[vdW-DF2] argon [Pm-3n, cubic] (remark: doubtful: the pseudopotential, basis or grid may have caused an error): lowest Γ-point phonon frequency excluding acoustic modes (imaginary reported as negative) = -67.53 cm-1
[DFT (PBEsol)] Mg2Se7Zn5 [R3m, rhombohedral]: lowest Γ-point phonon frequency excluding acoustic modes (imaginary reported as negative) = 24.53 cm-1, direction-averaged optical dielectric constant = 6.507, average lattice thermal conductivity at 300 K = 9.622 W/m-K, lattice thermal conductivity perpendicular to the c axis at 300 K = 10.80 W/m-K, lattice thermal conductivity κ_L along c at 300 K = 7.269 W/m-K, direction-averaged lattice contribution to the thermal conductivity at 300 K with every element isotopically pure = 10.04 W/m-K
[DFT (PBEsol)] CuF6Mn [R-3, rhombohedral], at the lattice parameters of MnAgF6: lowest Γ-point phonon frequency excluding acoustic modes (imaginary reported as negative) = 80.80 cm-1
[HSE06 hybrid DFT] HgSiSr [P63/mmc, hexagonal]: lowest Γ-point phonon frequency excluding acoustic modes (imaginary reported as negative) = 53.61 cm-1
[r2SCAN meta-GGA] AlFe4Si2V [R-3m, rhombohedral], ε_biax = -2.25% in the (10-10) plane: lowest Γ-point phonon frequency excluding acoustic modes (imaginary reported as negative) = 214.3 cm-1
[r2SCAN meta-GGA] CGe2PbSi2 [Imm2, orthorhombic], at the lattice parameters of SnSi2CGe2: lowest Γ-point phonon frequency excluding acoustic modes (imaginary reported as negative) = 39.74 cm-1
[r2SCAN meta-GGA] AlB3SbAs3 [Pm]: lowest Γ-point phonon frequency excluding acoustic modes (imaginary reported as negative) = 84.92 cm-1
[r2SCAN meta-GGA] Ag2CdGeSeTe3 [Cm, monoclinic], uniaxial strain ε = +2% along [100]: lowest Γ-point phonon frequency excluding acoustic modes (imaginary reported as negative) = 27.09 cm-1